First-principles data

With DFT-LDA, we obtain for an ordered HgS$_{0.5}$Se$_{0.5}$(110) slab (space group Pmc2$_1$) (3.7 Å thick) an ionization potential of 5.47 eV.
Calculations on a (100) film of In$_2$NP (thickness ≈ 8 Å, indices referred to the ordered cell) with HSEsol yield an ionization potential of 5.88 eV.
Calculations on an Al$_6$SbAs$_5$(10$\bar{1}$0) slab (space group P31m) (6.1 Å thick) with SCAN yield an ionization potential of 5.47 eV.
Calculations on an ordered ZnS$_{0.5}$Se$_{0.5}$(11$\bar{2}$0) slab (space group R3m) (3.9 Å thick) with DFT (PBEsol) yield an ionization potential of 5.94 eV.